When gaseous i-Si4H10 (name: isotetrasilane) is calculated with r2SCAN-D4//ωB97X-D3(BJ) (remark: not checked against measurements), the adiabatic electron affinity is 0.23 eV and the anion vertical detachment energy is 1.29 eV.
We ran r2SCAN-D4//PBE0-D3(BJ) on the gas-phase reaction Cr(CO)5(NH3) → Cr(CO)5 + NH3 (remark: this method missed its lab check) and found that its bond dissociation enthalpy at 298 K is 124.5 kJ/mol.